Relaxed structures from a DFT study of an adlayer of Cp on Al-terminated Ni2Al3(10-11)

They can include metastable forms and reference structures, such as a clean host or a free molecule. Learned potentials proposed many of the starting structures, and made any amorphous part.

A slab (Al96C60H60Ni48), relaxed in rev-vdW-DF2 with the first 80 atoms held:
264
Lattice="14.4624 0 0 -5.5086 13.3723 0 0 0 27.5" pbc="T T F"
Al 3.022 0.398 6
Al 11.372 2.069 6
Al 5.26 3.741 6
Al -0.852 5.412 6
Al 7.498 7.084 6
Al 1.386 8.755 6
Al 9.737 10.427 6
Al 3.625 12.099 6
Al 5.679 1.039 6.107
Al 8.526 1.554 6.054
Al -0.432 2.711 6.107
Al 2.414 3.226 6.054
Al 7.918 4.382 6.107
Al 10.764 4.897 6.054
Al 1.806 6.054 6.107
Al 4.652 6.569 6.054
Al 10.156 7.725 6.107
Al -1.46 8.24 6.054
Al 4.044 9.397 6.107
Al 6.891 9.912 6.054
Al -2.068 11.068 6.107
Al 0.779 11.583 6.054
Al 6.283 12.74 6.107
Al -5.333 13.255 6.054
Ni 1.365 1.507 7.418
Ni 9.716 3.178 7.418
Ni 3.604 4.85 7.418
Ni -2.508 6.521 7.418
Ni 5.842 8.193 7.418
Ni -0.27 9.864 7.418
Ni 8.081 11.536 7.418
Ni 1.969 13.207 7.418
Ni 10.133 0.478 7.528
Ni 4.022 2.149 7.528
Ni 12.372 3.821 7.528
Ni 6.26 5.492 7.528
Ni 0.148 7.164 7.528
Ni 8.498 8.835 7.528
Ni 2.386 10.507 7.528
Ni -3.725 12.178 7.528
Al 5.819 0.945 8.839
Al -0.292 2.617 8.839
Al 8.058 4.288 8.839
Al 1.946 5.96 8.839
Al 10.296 7.631 8.839
Al 4.184 9.303 8.839
Al -1.928 10.974 8.839
Al 6.423 12.646 8.839
Al 2.973 0.43 8.892
Al 8.477 1.587 8.946
Al 11.324 2.102 8.892
Al 2.365 3.258 8.946
Al 5.212 3.773 8.892
Al 10.716 4.929 8.946
Al -0.9 5.445 8.892
Al 4.604 6.601 8.946
Al 7.45 7.116 8.892
Al -1.508 8.273 8.946
Al 1.338 8.788 8.892
Al 6.843 9.944 8.946
Al 9.689 10.459 8.892
Al 0.73 11.616 8.946
Al 3.577 12.131 8.892
Al -5.381 13.287 8.946
Ni 10.275 0.383 10.257
Ni 4.163 2.054 10.257
Ni 12.514 3.726 10.257
Ni 6.402 5.397 10.257
Ni 0.29 7.069 10.257
Ni 8.64 8.74 10.257
Ni 2.529 10.412 10.257
Ni -3.583 12.083 10.257
Ni 12.932 1.025 10.366
Ni 6.82 2.696 10.366
Ni 0.708 4.368 10.366
Ni 9.058 6.04 10.366
Ni 2.946 7.711 10.366
Ni -3.166 9.383 10.366
Ni 5.185 11.054 10.366
Ni -0.927 12.726 10.366
Al 10.844 4.863 11.641
Al 4.711 6.534 11.601
Al 0.858 11.55 11.641
Al -5.275 13.22 11.601
Al 8.626 1.493 11.686
Al 11.254 2.157 11.653
Al 2.487 3.163 11.688
Al 8.019 4.296 11.711
Al -0.958 5.476 11.702
Al -1.36 8.18 11.686
Al 1.268 8.844 11.653
Al 6.964 9.849 11.688
Al -1.967 10.982 11.711
Al 3.519 12.162 11.702
Al 2.917 0.456 11.823
Al 5.758 0.968 11.75
Al -0.329 2.668 11.786
Al 5.157 3.82 11.753
Al 1.898 6.002 11.792
Al 7.394 7.143 11.824
Al 10.235 7.654 11.75
Al 4.148 9.354 11.786
Al 9.634 10.507 11.753
Al 6.375 12.688 11.792
Ni 13.133 0.929 13.173
Ni 6.96 2.559 13.158
Ni 9.631 3.243 13.165
Ni 3.524 4.839 13.238
Ni 9.221 5.886 13.159
Ni -2.549 6.607 13.167
Ni 3.148 7.615 13.173
Ni -3.026 9.245 13.158
Ni -0.355 9.929 13.165
Ni 8.001 11.524 13.239
Ni -0.765 12.572 13.159
Ni 1.928 13.293 13.167
Ni 1.264 1.591 13.297
Ni 0.891 4.287 13.251
Ni 5.741 8.277 13.297
Ni 5.368 10.973 13.251
Al 11.275 1.956 14.228
Al 5.021 6.276 14.231
Al 1.29 8.643 14.228
Al -4.964 12.962 14.231
Al -0.67 5.705 14.312
Al 3.806 12.391 14.313
Al 11.259 4.641 14.366
Al 1.273 11.328 14.367
Al 5.195 3.494 14.483
Al 7.929 4.371 14.517
Al 9.671 10.179 14.482
Al -2.057 11.057 14.517
Al 5.768 0.788 14.634
Al 2.552 3.094 14.582
Al 10.245 7.474 14.634
Al 7.028 9.781 14.582
Al 3.026 0.38 14.686
Al 8.623 1.577 14.662
Al -0.59 2.854 14.699
Al 2.024 6.073 14.718
Al 7.503 7.066 14.686
Al -1.362 8.263 14.662
Al 3.887 9.54 14.699
Al 6.501 12.759 14.718
H 10.066 4.338 16.018
H 0.079 11.025 16.018
H 13.116 0.698 16.245
H 3.13 7.384 16.245
H 6.933 1.853 16.34
H 4.968 4.675 16.306
H -3.052 8.538 16.34
H 9.445 11.358 16.305
H 2.498 4.377 16.356
C 10.806 5.083 16.36
H 6.975 11.063 16.356
C 0.82 11.77 16.36
H 0.838 2.664 16.455
H 6.921 4.385 16.544
H 9.232 6.534 16.511
C 10.335 6.482 16.547
H 5.314 9.35 16.455
H -3.066 11.07 16.544
H -0.754 13.221 16.511
C 0.349 13.169 16.547
H 2.569 1.425 16.565
C 7.88 2.348 16.561
C 4.597 3.677 16.61
C 7.875 3.834 16.594
H 7.049 8.111 16.565
C -2.105 9.034 16.561
C 9.073 10.362 16.611
C -2.111 10.52 16.593
C 12.313 0.091 16.709
C 3.121 3.518 16.66
H 0.329 5.349 16.651
H 4.895 6.656 16.674
C 2.327 6.777 16.709
C 7.597 10.204 16.66
H 4.806 12.035 16.65
H -5.09 13.338 16.675
H 10.753 1.754 16.751
C -0.137 3.095 16.769
H 0.767 8.441 16.751
C 4.339 9.782 16.769
C 2.606 0.392 16.946
C 7.084 7.079 16.945
C 0.008 4.492 17.241
C 4.485 11.178 17.241
C 11.301 0.991 17.301
C 5.77 6.578 17.319
C 1.315 7.677 17.301
C -4.216 13.261 17.319
C 11.514 4.694 17.505
C 1.527 11.38 17.505
C 8.569 1.917 17.728
H 11.9 3.693 17.69
C -1.416 8.603 17.728
H 1.913 10.379 17.69
C 8.604 4.174 17.776
C -1.383 10.86 17.776
C 6.361 0.142 17.861
C 5.074 3.308 17.906
H 3.661 5.361 17.856
C 2.839 6.05 17.881
C 10.839 6.828 17.861
C 9.55 9.992 17.907
H 8.138 12.047 17.856
C 7.316 12.736 17.881
H 8.76 0.879 17.97
C -0.523 2.372 17.994
C 2.813 3.097 17.988
H -1.225 7.566 17.97
C 3.952 9.059 17.995
C 7.288 9.783 17.988
H 13.838 1.303 18.087
H 8.788 5.178 18.125
H 3.85 7.99 18.088
H -1.2 11.864 18.124
C 3.344 0.35 18.205
H 6.109 3.363 18.236
C 7.821 7.035 18.204
H -3.877 10.047 18.236
H 6.226 1.105 18.349
H 10.703 7.79 18.349
H 4.352 0.689 18.351
H 1.816 2.916 18.385
C 11.519 5.768 18.422
H 8.83 7.373 18.351
H 6.292 9.602 18.385
C 1.533 12.455 18.423
C 9.001 3.029 18.456
C -0.986 9.715 18.456
C 11.215 0.76 18.646
C -0.255 4.55 18.585
C 1.229 7.446 18.646
C 4.221 11.237 18.584
C 3.996 2.987 18.727
C 5.755 6.227 18.654
C 8.471 9.673 18.728
C -4.229 12.91 18.655
C 2.18 6.431 19.005
C 6.657 13.117 19.005
C -0.58 3.236 19.054
C 3.895 9.924 19.054
H -0.223 5.45 19.191
H 4.921 5.839 19.228
C 7.033 6.523 19.204
H 4.253 12.137 19.19
H -5.063 12.52 19.228
C -2.952 13.209 19.205
H 10.566 1.261 19.358
H 9.581 3.03 19.376
H 11.987 5.764 19.405
H 0.58 7.947 19.358
H -0.405 9.717 19.376
H 2 12.45 19.405
H 4.055 2.684 19.772
H 8.531 9.369 19.773
H 2.347 6.042 20.011
H 6.824 12.728 20.011
H -0.819 2.962 20.082
H 3.655 9.65 20.082
H 7.335 6.36 20.239
H -2.65 13.046 20.24

A slab (Al96C60H60Ni48), relaxed in rev-vdW-DF2 with the first 80 atoms held:
264
Lattice="14.4624 0 0 -5.5086 13.3723 0 0 0 27.5" pbc="T T F"
Al 3.022 0.398 6
Al 11.372 2.069 6
Al 5.26 3.741 6
Al -0.852 5.412 6
Al 7.498 7.084 6
Al 1.386 8.755 6
Al 9.737 10.427 6
Al 3.625 12.099 6
Al 5.679 1.039 6.107
Al 8.526 1.554 6.054
Al -0.432 2.711 6.107
Al 2.414 3.226 6.054
Al 7.918 4.382 6.107
Al 10.764 4.897 6.054
Al 1.806 6.054 6.107
Al 4.652 6.569 6.054
Al 10.156 7.725 6.107
Al -1.46 8.24 6.054
Al 4.044 9.397 6.107
Al 6.891 9.912 6.054
Al -2.068 11.068 6.107
Al 0.779 11.583 6.054
Al 6.283 12.74 6.107
Al -5.333 13.255 6.054
Ni 1.365 1.507 7.418
Ni 9.716 3.178 7.418
Ni 3.604 4.85 7.418
Ni -2.508 6.521 7.418
Ni 5.842 8.193 7.418
Ni -0.27 9.864 7.418
Ni 8.081 11.536 7.418
Ni 1.969 13.207 7.418
Ni 10.133 0.478 7.528
Ni 4.022 2.149 7.528
Ni 12.372 3.821 7.528
Ni 6.26 5.492 7.528
Ni 0.148 7.164 7.528
Ni 8.498 8.835 7.528
Ni 2.386 10.507 7.528
Ni -3.725 12.178 7.528
Al 5.819 0.945 8.839
Al -0.292 2.617 8.839
Al 8.058 4.288 8.839
Al 1.946 5.96 8.839
Al 10.296 7.631 8.839
Al 4.184 9.303 8.839
Al -1.928 10.974 8.839
Al 6.423 12.646 8.839
Al 2.973 0.43 8.892
Al 8.477 1.587 8.946
Al 11.324 2.102 8.892
Al 2.365 3.258 8.946
Al 5.212 3.773 8.892
Al 10.716 4.929 8.946
Al -0.9 5.445 8.892
Al 4.604 6.601 8.946
Al 7.45 7.116 8.892
Al -1.508 8.273 8.946
Al 1.338 8.788 8.892
Al 6.843 9.944 8.946
Al 9.689 10.459 8.892
Al 0.73 11.616 8.946
Al 3.577 12.131 8.892
Al -5.381 13.287 8.946
Ni 10.275 0.383 10.257
Ni 4.163 2.054 10.257
Ni 12.514 3.726 10.257
Ni 6.402 5.397 10.257
Ni 0.29 7.069 10.257
Ni 8.64 8.74 10.257
Ni 2.529 10.412 10.257
Ni -3.583 12.083 10.257
Ni 12.932 1.025 10.366
Ni 6.82 2.696 10.366
Ni 0.708 4.368 10.366
Ni 9.058 6.04 10.366
Ni 2.946 7.711 10.366
Ni -3.166 9.383 10.366
Ni 5.185 11.054 10.366
Ni -0.927 12.726 10.366
Al 10.839 4.863 11.644
Al 4.707 6.535 11.601
Al 0.854 11.549 11.644
Al -5.279 13.221 11.601
Al 5.753 0.969 11.749
Al 8.62 1.493 11.688
Al 11.249 2.159 11.652
Al 2.482 3.163 11.689
Al 8.014 4.297 11.709
Al -0.963 5.478 11.701
Al 10.23 7.655 11.749
Al -1.365 8.179 11.688
Al 1.264 8.845 11.652
Al 6.959 9.85 11.689
Al -1.971 10.983 11.71
Al 3.514 12.164 11.701
Al 2.913 0.458 11.823
Al -0.333 2.669 11.784
Al 5.152 3.823 11.751
Al 1.894 6.004 11.789
Al 7.39 7.144 11.822
Al 4.144 9.356 11.784
Al 9.629 10.509 11.752
Al 6.371 12.69 11.79
Ni 13.123 0.933 13.172
Ni 6.948 2.562 13.157
Ni 9.619 3.245 13.167
Ni 0.879 4.292 13.248
Ni 3.513 4.841 13.238
Ni 9.21 5.887 13.158
Ni -2.561 6.608 13.17
Ni 3.137 7.619 13.172
Ni -3.038 9.248 13.158
Ni -0.367 9.931 13.167
Ni 5.356 10.978 13.247
Ni 7.99 11.527 13.238
Ni -0.775 12.573 13.158
Ni 1.917 13.295 13.17
Ni 1.255 1.592 13.295
Ni 5.731 8.278 13.295
Al 11.263 1.962 14.227
Al 5.008 6.278 14.231
Al 1.277 8.648 14.227
Al -4.977 12.964 14.232
Al -0.686 5.706 14.313
Al 3.792 12.393 14.313
Al 11.241 4.647 14.375
Al 1.255 11.334 14.375
Al 5.173 3.49 14.478
Al 7.908 4.375 14.513
Al 9.652 10.178 14.482
Al -2.077 11.062 14.513
Al 5.751 0.792 14.633
Al 2.532 3.101 14.584
Al 10.227 7.478 14.633
Al 7.01 9.787 14.581
Al 3.01 0.387 14.686
Al 8.609 1.581 14.663
Al -0.606 2.859 14.692
Al 2.007 6.08 14.713
Al 7.486 7.072 14.685
Al -1.378 8.267 14.664
Al 3.872 9.546 14.692
Al 6.485 12.766 14.714
H 10.028 4.346 16.018
H 0.045 11.034 16.02
H 13.083 0.713 16.245
H 3.095 7.4 16.246
H 6.909 1.849 16.334
H 4.94 4.671 16.296
H -3.081 8.539 16.335
H 9.411 11.364 16.302
H 2.466 4.391 16.354
C 10.768 5.089 16.365
H 6.94 11.073 16.352
C 0.784 11.777 16.366
H 0.809 2.683 16.455
H 6.881 4.382 16.531
H 9.196 6.545 16.507
C 10.299 6.49 16.548
H 5.286 9.37 16.455
H -3.103 11.071 16.533
H -0.787 13.232 16.507
C 0.315 13.178 16.548
H 2.526 1.439 16.558
C 7.852 2.351 16.561
C 4.56 3.683 16.617
C 7.838 3.837 16.591
H 0.291 5.366 16.637
H 6.997 8.124 16.553
C -2.137 9.038 16.561
C 9.037 10.37 16.613
C -2.146 10.524 16.59
H 4.772 12.053 16.64
C 12.278 0.106 16.706
H 10.719 1.774 16.743
C 3.084 3.53 16.662
H 4.854 6.656 16.662
C 2.289 6.792 16.706
H 0.73 8.459 16.742
C 7.561 10.215 16.661
H -5.126 13.342 16.665
C -0.17 3.111 16.763
C 4.307 9.798 16.763
C 2.57 0.405 16.936
C 7.043 7.09 16.931
C -0.032 4.51 17.229
C 4.447 11.197 17.23
C 11.266 1.01 17.295
C 5.729 6.585 17.306
C 1.277 7.696 17.294
C -4.251 13.268 17.308
C 11.465 4.699 17.516
C 1.482 11.388 17.517
C 8.532 1.926 17.734
H 11.85 3.699 17.704
C -1.457 8.612 17.735
H 1.867 10.387 17.705
C 8.555 4.183 17.778
C -1.427 10.869 17.777
C 6.321 0.153 17.865
C 5.032 3.32 17.914
H 3.615 5.375 17.858
C 2.797 6.068 17.881
C 10.796 6.836 17.865
C 9.511 10.005 17.911
H 8.095 12.061 17.858
C 7.277 12.753 17.881
H 8.724 0.889 17.981
C -0.556 2.391 17.99
C 2.77 3.115 17.992
H -1.267 7.575 17.982
C 3.919 9.079 17.989
C 7.249 9.8 17.99
H 13.809 1.322 18.087
H 8.732 5.189 18.125
H 3.819 8.009 18.085
H -1.246 11.875 18.122
C 3.305 0.368 18.196
H 6.067 3.375 18.245
C 7.777 7.058 18.192
H -3.917 10.059 18.242
H 4.312 0.713 18.341
H 6.185 1.117 18.349
H 8.785 7.4 18.336
H 10.659 7.8 18.35
H 1.772 2.938 18.387
C 11.469 5.775 18.432
H 6.251 9.624 18.387
C 1.486 12.464 18.432
C 8.953 3.041 18.464
C -1.033 9.727 18.463
C 11.182 0.786 18.642
C -0.299 4.574 18.571
C 5.714 6.243 18.643
C 1.192 7.472 18.64
C 4.179 11.259 18.573
C -4.264 12.919 18.644
C 3.95 3.006 18.734
C 8.43 9.691 18.732
C -0.619 3.261 19.046
C 2.139 6.455 19.004
C 3.856 9.947 19.046
C 6.62 13.141 19.004
H -0.269 5.476 19.174
H 4.88 5.856 19.218
C 6.989 6.549 19.194
H 4.21 12.161 19.176
H -5.093 12.523 19.218
C -2.989 13.225 19.195
H 10.536 1.294 19.352
H 9.53 3.047 19.386
H 11.933 5.771 19.417
H 0.545 7.979 19.35
H -0.457 9.732 19.386
H 1.95 12.461 19.417
H 4.007 2.705 19.78
H 8.487 9.39 19.778
H 2.303 6.069 20.011
H 6.785 12.756 20.011
H -0.858 2.99 20.075
H 3.613 9.676 20.074
H 7.29 6.394 20.23
H -2.687 13.066 20.231

A slab (Al96C60H60Ni48), relaxed in rev-vdW-DF2 with the first 80 atoms held:
264
Lattice="14.4624 0 0 -5.5086 13.3723 0 0 0 27.5" pbc="T T F"
Al 3.022 0.398 6
Al 11.372 2.069 6
Al 5.26 3.741 6
Al -0.852 5.412 6
Al 7.498 7.084 6
Al 1.386 8.755 6
Al 9.737 10.427 6
Al 3.625 12.099 6
Al 5.679 1.039 6.107
Al 8.526 1.554 6.054
Al -0.432 2.711 6.107
Al 2.414 3.226 6.054
Al 7.918 4.382 6.107
Al 10.764 4.897 6.054
Al 1.806 6.054 6.107
Al 4.652 6.569 6.054
Al 10.156 7.725 6.107
Al -1.46 8.24 6.054
Al 4.044 9.397 6.107
Al 6.891 9.912 6.054
Al -2.068 11.068 6.107
Al 0.779 11.583 6.054
Al 6.283 12.74 6.107
Al -5.333 13.255 6.054
Ni 1.365 1.507 7.418
Ni 9.716 3.178 7.418
Ni 3.604 4.85 7.418
Ni -2.508 6.521 7.418
Ni 5.842 8.193 7.418
Ni -0.27 9.864 7.418
Ni 8.081 11.536 7.418
Ni 1.969 13.207 7.418
Ni 10.133 0.478 7.528
Ni 4.022 2.149 7.528
Ni 12.372 3.821 7.528
Ni 6.26 5.492 7.528
Ni 0.148 7.164 7.528
Ni 8.498 8.835 7.528
Ni 2.386 10.507 7.528
Ni -3.725 12.178 7.528
Al 5.819 0.945 8.839
Al -0.292 2.617 8.839
Al 8.058 4.288 8.839
Al 1.946 5.96 8.839
Al 10.296 7.631 8.839
Al 4.184 9.303 8.839
Al -1.928 10.974 8.839
Al 6.423 12.646 8.839
Al 2.973 0.43 8.892
Al 8.477 1.587 8.946
Al 11.324 2.102 8.892
Al 2.365 3.258 8.946
Al 5.212 3.773 8.892
Al 10.716 4.929 8.946
Al -0.9 5.445 8.892
Al 4.604 6.601 8.946
Al 7.45 7.116 8.892
Al -1.508 8.273 8.946
Al 1.338 8.788 8.892
Al 6.843 9.944 8.946
Al 9.689 10.459 8.892
Al 0.73 11.616 8.946
Al 3.577 12.131 8.892
Al -5.381 13.287 8.946
Ni 10.275 0.383 10.257
Ni 4.163 2.054 10.257
Ni 12.514 3.726 10.257
Ni 6.402 5.397 10.257
Ni 0.29 7.069 10.257
Ni 8.64 8.74 10.257
Ni 2.529 10.412 10.257
Ni -3.583 12.083 10.257
Ni 12.932 1.025 10.366
Ni 6.82 2.696 10.366
Ni 0.708 4.368 10.366
Ni 9.058 6.04 10.366
Ni 2.946 7.711 10.366
Ni -3.166 9.383 10.366
Ni 5.185 11.054 10.366
Ni -0.927 12.726 10.366
Al 8.082 4.253 11.647
Al -1.386 8.197 11.65
Al -5.295 13.228 11.575
Al 2.89 0.472 11.666
Al 8.626 1.483 11.724
Al 2.538 3.217 11.698
Al 10.852 4.82 11.664
Al -0.964 5.51 11.674
Al 4.716 6.521 11.73
Al 7.346 7.157 11.681
Al 10.254 7.666 11.703
Al 1.255 8.831 11.689
Al 6.949 9.841 11.722
Al 9.606 10.523 11.675
Al -1.986 11.012 11.744
Al 0.858 11.536 11.678
Al 3.501 12.158 11.708
Al 5.746 0.98 11.775
Al 11.27 2.133 11.773
Al -0.335 2.683 11.765
Al 5.184 3.826 11.787
Al 1.916 6 11.805
Al 4.128 9.339 11.797
Al 6.353 12.68 11.764
Ni 9.21 5.947 13.094
Ni 13.105 0.936 13.159
Ni 1.33 1.603 13.175
Ni 6.974 2.536 13.204
Ni -2.625 6.558 13.158
Ni -3.01 9.281 13.15
Ni -0.41 9.932 13.244
Ni 7.959 11.56 13.203
Ni -0.749 12.572 13.16
Ni 1.891 13.302 13.225
Ni 9.612 3.252 13.278
Ni 0.909 4.242 13.273
Ni 3.566 4.921 13.332
Ni 3.117 7.611 13.295
Ni 5.707 8.294 13.327
Ni 5.345 10.963 13.267
Al -4.92 12.989 14.164
Al 3.147 0.552 14.268
Al 7.734 4.515 14.288
Al -0.952 5.283 14.288
Al 7.557 7.193 14.285
Al 1.28 8.722 14.318
Al 9.626 10.299 14.298
Al 3.742 12.374 14.315
Al -1.304 8.028 14.448
Al 11.352 2.112 14.496
Al 5.239 3.532 14.51
Al 10.88 4.839 14.545
Al 10.199 7.7 14.523
Al 1.14 11.403 14.505
Al 2.617 3.148 14.65
Al -2.148 11.126 14.599
Al 6.414 12.762 14.628
Al -0.31 2.554 14.655
Al 1.773 6.068 14.68
Al 4.954 6.399 14.674
Al 3.858 9.567 14.704
Al 7.011 9.816 14.733
Al 5.759 0.786 14.761
Al 8.646 1.601 14.784
H -0.234 11.029 16.194
H 13.388 0.032 16.314
H 1.265 2.344 16.338
H 12.547 2.33 16.337
H 5.27 4.537 16.415
H 7.559 7.606 16.421
H 1.626 8.979 16.373
H 9.09 11.585 16.398
C 11.798 1.534 16.527
H 7.124 1.844 16.47
H 2.763 4.543 16.499
H 2.997 6.812 16.542
H 5.13 9.504 16.542
H -3.469 10.537 16.509
C 0.535 11.771 16.469
H -3.891 13.197 16.461
C 12.32 0.127 16.569
C 10.451 7.504 16.643
H 4.98 7.726 16.566
H 6.538 11.04 16.646
C -2.651 11.276 16.64
H -1.043 13.34 16.621
C 0.234 2.472 16.709
C 3.263 3.586 16.7
C 4.742 3.601 16.663
H 7.825 4.336 16.687
H 0.041 4.719 16.658
C 10.243 6.08 16.746
C 1.916 6.747 16.747
H 4.573 12.09 16.717
C 0.039 13.157 16.741
C 8.174 2.084 16.752
H 9.275 5.596 16.785
C 5.461 6.76 16.765
C 4.11 9.852 16.818
C 7.299 10.255 16.797
C -2.596 7.705 16.856
C 1.284 8.072 16.89
C 11.481 5.454 16.956
C -1.983 6.47 17.035
C 6.917 6.898 16.957
H 9.705 8.239 16.963
H -2.126 8.675 16.98
C 8.654 10.793 16.998
C -3.203 12.595 17.055
C 8.214 3.471 17.234
C -0.118 3.802 17.216
H 11.644 4.4 17.169
H -0.931 6.324 17.247
C 4.257 11.237 17.318
C 1.273 11.367 17.616
C 11.219 1.778 17.79
C 5.185 2.981 17.846
H 1.751 10.404 17.751
C -1.882 10.876 17.838
H 8.632 0.218 17.926
H 0.262 0.53 17.903
C 8.514 1.293 17.938
C 0.001 1.583 17.851
C 2.923 2.943 17.942
H -1.344 9.943 17.947
C 6.523 13.039 17.912
C 1.592 6.083 18.016
C 5.016 6.154 18.028
C 3.72 9.108 18.043
C 7.034 9.522 18.04
C 5.996 0.055 18.077
H 10.823 2.74 18.101
H 3.56 8.042 18.12
C 0.615 8.14 18.09
H 6.22 2.925 18.165
C 7.273 6.392 18.184
C 9.143 10.376 18.221
H 1.922 2.779 18.329
H 1.909 5.09 18.31
H 3.992 5.89 18.275
H 6.099 9.039 18.305
H 6.83 12.086 18.334
C -2.815 12.892 18.334
C -0.624 3.689 18.486
H 0.128 9.015 18.51
C 11.365 0.646 18.615
H 5.77 0.942 18.649
C 4.077 2.576 18.612
C 8.519 3.484 18.575
H 8.27 6.436 18.618
C 1.213 12.359 18.587
H -4.354 10.635 18.654
C 4.035 11.273 18.669
C 6.093 5.927 18.846
C 0.809 6.905 18.786
C -1.986 11.824 18.819
H 2.412 0.394 18.914
C -0.519 2.314 18.888
C 8.134 9.591 18.861
C 8.675 2.127 19.018
H -1.014 4.5 19.1
C 3.692 9.954 19.116
H 8.588 4.359 19.217
H 4.1 12.152 19.305
H 4.106 2.068 19.577
H 1.666 12.32 19.576
H 11.044 0.576 19.653
H 6.057 5.459 19.83
H 0.406 6.666 19.77
H 8.222 9.129 19.845
H -1.55 11.782 19.815
H 13.666 1.924 19.866
H 8.95 1.829 20.03
H 3.462 9.668 20.142
H 8.811 13.137 20.635
H 1.399 1.954 21.1
C -4.679 13.144 21.125
C 1.652 0.928 21.363
H -4.366 10.998 21.613
C -4.008 12.026 21.631
C 2.826 0.504 22.006
C -2.772 12.471 22.182
H 3.64 1.14 22.346
H -2.029 11.841 22.67
